DFT results

At the revTPSS level, a neutral vacancy on the N sublattice (V_N) (site 6 of 16) in ordered Si2.25Ge0.75N4 [P1, triclinic] (28-atom cell, from the pure elements) (remark: doubtful: it includes the strain energy of another functional's geometry) shows an E_form of 3.9 eV.
According to r2SCAN, ZnSnAs2 [R3m] has a unit cell dimension a of 4.154 Å and a c-axis lattice parameter of 20.34 Å.